Simulation summary

Compound  Symmetry  System  Functional  Result  experiment
calcium iodide (CaI2)  R-3m  point defect Se_I, 1 in every 24 substituted  HSE06+D3  calculated largest energy gap near the Fermi level 3.003 eV; calculated occupied-unoccupied gap 1.658 eV; net spin magnetisation per cell 1 Bohr magnetons  undoped CaI2 (P-3m1): band gap 6.0 eV
TaVO5  Pnma  -  GW (G0W0 from r2SCAN)  calculated largest energy gap near the Fermi level 3.922 eV; calculated occupied-unoccupied gap 3.922 eV  -
ordered InP0.25As0.25Sb0.5  P-4m2  neutral point defect Va_P, 32 atoms per supercell  DFT-HSE06  calculated largest energy gap near the Fermi level 0.248 eV; calculated occupied-unoccupied gap 0.000 eV  -
Ag2GeTe4Zn  I-4  -  BEEF-vdW  calculated largest energy gap near the Fermi level 0.521 eV; calculated occupied-unoccupied gap 0.123 eV  -